Q: What does HSE06 on r2SCAN geometries give for an O atom (of a hydroxyl; neighbours Zn at 1.96 Å (which has 4 O), Ga at 2.01 Å (4 O); H at 0.980 Å; 0.98 Å from the defect) at interstitial H (charge -1; as a hydroxyl; nearest metals Ga at 2.6 Å, Zn at 2.6 Å, Zn at 2.7 Å, In at 3.0 Å and Ga at 3.2 Å) in amorphous InGaZnO4 (remark: such values missed their lab check; a learned potential made the glass; it may ionize in a larger cell; metals trap two of the electrons, and in HSE06 such forms are almost never as stable as charge +1; includes a lasting rearrangement of the glass)?
A: The ¹⁷O C_Q is 6.70 MHz and the electric field gradient asymmetry parameter is 0.78.